a learned potential, on a structure that it relaxed and DFT didn't gives SnTi3 (space group #221) (partner: sapphire(0001), face: (1 1 0)) an interfacial adhesion work W_adh with α-alumina (0001) (MLIP energies and relaxed geometry, without DFT relaxation) of 2.37 J/m^2 and a MLIP wetting ratio on sapphire(0001) (MLIP-relaxed structure, no DFT relaxation) of 0.56. a learned potential, on a structure that it relaxed and DFT didn't gives HfZr5C5 (space group C2/m) (partner: sapphire(0001), face: (0 1 0)) an interfacial adhesion work W_adh with α-alumina (0001) (MLIP energies and relaxed geometry, without DFT relaxation) of 1.23 J/m^2, a MLIP wetting ratio on sapphire(0001) (MLIP-relaxed structure, no DFT relaxation) of 0.31 and an interfacial energy with sapphire(0001) (MLIP, on the MLIP-relaxed structure, no DFT relaxation) of 2.70 J/m^2.